Calculated properties

In4Cu2Au, (100) film, roughly 11 angstroms thick, using the ordered phase's crystallographic axes by LDA (remark: doubtful) -> average DOS within approximately ±0.2 eV of the Fermi level 0.435 states/eV per atom
NpI3 in Cmcm, sheet, 1 layer by HSE06+D3(BJ) -> IP 6.5 eV
Ag2RhMg3, (101) film, ~9 Å thick, indexed on the ordered crystal's axes, outermost Ag replaced by Au by HSE12s+SOC -> electron work function 4.0 eV
SrLa2Ag2Al7 in C2/m by vdW-DF-cx -> average DOS within approximately ±0.4 eV of the Fermi level 0.443 states/eV per atom
MoRu2Co in P-6m2, (11-20) surface, 4.0 Å film by PBEsol -> electron work function 4.3 eV
Hf2CuLaN4 in Cmcm, lanthanum-site yttrium, 1-in-6 replacement by r2SCAN+D3(BJ)-ATM -> substitutional energy 0.0 eV
Zn2Pd6B (111) surface in Fm-3m, t_film = 18.3 Å by BEEF-vdW -> average DOS within approximately ±0.2 eV of the Fermi level 0.262 states/eV per atom
Pt2Ag in P21/m, (100) surface, 8.1 Å film by r2SCAN+SOC -> electron work function 4.7 eV